First-principles data

compound & space group & method & density of states within about 0.4 eV of the Fermi level [states/eV per atom] \\
\hline
Sn & Fmmm & optB88-vdW & 0.568 \\